Calculated properties

Q: What does hybrid DFT (HSE06) give for C1 Cu1 Na5 O5 [Pmm2, No. 25]?
A: The E_f is -1.4 eV atom⁻¹.

Task: estimate the DFT (r2SCAN) result for Ag1 Ba2 F6 [I4/mmm, No. 139].
Answer: E_f -3.2 eV atom⁻¹

Q: What does DFT (r2SCAN) give for Bi2 Fe1 Na1 S5 [P2/m, No. 10]?
A: The E_f is -0.6 eV atom⁻¹.

Task: estimate the r2SCAN+rVV10 result for Ag1 In1 K4 Te4 [I222, No. 23].
Answer: E_f -1.0 eV atom⁻¹

Task: estimate the DFT (r2SCAN) result for Co1 Ni5 [C2/m, No. 12].
Answer: E_f 0.0 eV atom⁻¹

Q: What does DFT (r2SCAN) give for Be4 Mn1 Se5 [I-4, No. 82]?
A: The E_f is -0.9 eV atom⁻¹.

Q: What does r2SCAN+rVV10 give for Ag3 Au1 O2 [C2/m, No. 12]?
A: The E_f is -0.1 eV atom⁻¹.

Task: estimate the DFT-PBE result for Li2La2CS2 [R-3m].
Answer: E_f -1.2 eV atom⁻¹